Calculated properties

| compound | space group | system | functional | remark | highest Γ-point phonon frequency [cm^-1] |
|---|---|---|---|---|---|
| Hg2Zn4SeTe5 | P3m1 | - | PET-OMat-S (machine-learned potential) | without LO-TO splitting | 204 |
| TiCrPd4 | C2/m | - | r2SCAN | not the ground state; doubtful; without LO-TO splitting | 243 |
| Zr4HfSiN2 | P-6m2 | - | PBEsol | without LO-TO splitting | 515 |
| MgAsF5 | Immm | - | AM05 | without LO-TO splitting | 754 |
| Pb3ZnS2Te2 | P3m1 | - | SevenNet-0 (machine-learned potential) | without LO-TO splitting | 222 |
| TiPd3Au2 | Cmmm | - | EAM (force field) | without LO-TO splitting | 230 |
| LiLuNiSi | F-43m | - | PBEsol | without LO-TO splitting | 425 |
| Ti5Co4Pt | P4/mmm | - | SevenNet-0 (machine-learned potential) | without LO-TO splitting | 218 |
| InAl2 | P-3m1 | -2% biaxial strain in the (0001) plane | PBEsol | without LO-TO splitting | 257 |
| InBN2 | R3m | - | r2SCAN | without LO-TO splitting | 1162 |
| ordered Ta0.125Nb0.875 | I4/mmm | - | HSE06 | without LO-TO splitting | 213 |
| Ta2CrMn | Fm-3m | - | HSE06 | without LO-TO splitting | 284 |